[transition-state theory on HSE06-D3(BJ)//r2SCAN+rVV10] OH-terminated amorphous HfO2 (6.7 OH nm⁻²), reaction Si(nPr)Cl3 → Si(nPr)Cl2* + Cl* (Si(nPr)Cl3 = trichloro(propyl)silane), 1.19 nm² cell, gas at 10 Pa (remark: r2SCAN+rVV10 missed its lab check on sticking probabilities; a lower path may exist; includes a rearrangement of the surface; one patch of a glass that a learned potential made; other bonds change too; with estimated vibrations): log10 of the rate constant of the reaction from the adsorbed state in s⁻¹ (250 °C) = 8.0